Calculated properties

| crystal | space group | system | method | remark | IP [eV] | lab value |
|---|---|---|---|---|---|---|
| (11$\bar{2}$0)-oriented ordered Ga$_{0.8}$Al$_{0.2}$As surface | R3m | 4.1 Å film | PBE | - | 5.3 | - |
| (100)-oriented ordered Sn$_{0.5}$Si$_{0.5}$O$_2$ surface | Pmn2$_1$ | 4.4 Å film | PBEsol | - | 6.9 | - |
| (11$\bar{2}$0)-oriented SrMg$_2$Bi$_2$ surface | P$\bar{3}$m1 | 9.7 Å film | HSE06@PBE | - | 4.3 | - |
| rhombohedral Bi2Se3 | R-3m | sheet, 2 layers | HSE06@PBE | - | 5.8 | - |
| (110)-oriented anatase TiO$_2$ surface | I4$_1$/amd | 6.6 Å film | PBEsol | - | 6.5 | TiO2 (anatase, I41/amd): ionisation energy 7.3 eV (valence band maximum relative to vacuum) |
| KCdSb | P4/nmm | (100) surface, 11.9 Å film | LDA | - | 3.5 | - |
| ordered WSe$_{1.5}$S$_{0.5}$ | Cm | two-dimensional crystal, 1 layer | vdW-DF | doubtful | 5.4 | - |
| Bi$_2$Te$_3$ | R$\bar{3}$m | two-dimensional crystal, 2 layers | PBE+D3(BJ) | - | 5.0 | Bi2Te3 (R-3m): ionisation energy 5.3 eV (photoemission threshold) |
| ZrSiC2 | R3m | (11-20) surface, 6.6 Å film | PBEsol | - | 3.6 | - |
| (001)-oriented CdSb-type ZnSb surface | - | 12.3 Å film | LDA | - | 4.7 | - |
| (010)-oriented ordered Mg$_{0.25}$Zn$_{0.75}$O surface | Cm | 6.5 Å film | HSE06@PBE | - | 7.4 | - |
| (010)-oriented RbTlTe surface | Pnma | 7.7 Å film | BLYP+D3(BJ) | - | 3.3 | - |